Calculated properties

ScGaAl2O6 [No. 146]
functional: PBEsol
CBM effective mass: 0.46 mₑ

TaNbO5(100) slab [No. 31], t_film = 5.8 Å
functional: PBE
mean distance to the closest neighbouring atom: 1.876 Å
film thickness measured between the outermost atomic centers: 5.160 Å
separation of the closest pair of atoms: 1.802 Å

Mo2Se2STe, two-dimensional (2D) nanosheet
functional: PBE0@PBE
calculated bandgap: 2.6 eV

Al2InP2As [No. 8]
functional: MACE-MPA-0 (machine-learned potential)
bulk modulus B0: 82 GPa

Sn3Si3Ge10 [Imm2]
functional: HSEsol
remark: doubtful: the step to a band edge, which was taken from another method's bands, may not hold here
calculated HOMO-LUMO energy gap ΔEHL: 0.000 eV

Sn2CdZnO4 [No. 123]
functional: MACE-MPA-0 (machine-learned potential)
bulk modulus B0: 103 GPa

ZrAl3 [C2/m], Hf substituting for Zr, 1 in 8
functional: PBEsol
substitution energy: 0.4 eV

TiTaSi2 [No. 187]
functional: PBEsol
mean atomic volume: 15 Å³ per atom

Na2Li4InSb [R-3m]
functional: MACE-MPA-0 (machine-learned potential)
elastic modulus C44: 17.31 GPa

CsScF4(100) slab [No. 119], t_film = 12.2 Å
functional: PET-OMAD-S (machine-learned potential)
surface formation energy: -0.1 J m⁻²

WNbO4 [Cmmm]
functional: PBEsol
heat of formation: -2.3 eV atom⁻¹

Li2PbGeS4(100) slab [No. 121], t_film = 16.2 Å
functional: LAK
calculated minimum direct band gap: 2.447 eV

Na4PdAu3Pb4 [No. 21]
functional: PBEsol
heat of formation: -0.2 eV atom⁻¹

Li3AlGa2S6 [No. 5], two-dimensional (2D) nanosheet, number of layers: 1
functional: PBE+D3(BJ)
mean distance to the closest neighbouring atom: 2.328 Å
thickness excluding van der Waals radii: 2.674 Å
a-axis lattice constant: 5.458 Å
lattice parameter b: 16.37 Å

gallium telluride, two-dimensional (2D) nanosheet
functional: r²SCAN
calculated bandgap: 1.8 eV

MnCoSeTe(11-20) slab [No. 156], t_film = 8.0 Å
functional: PBE
remark: doubtful
vacuum work function: 4.7 eV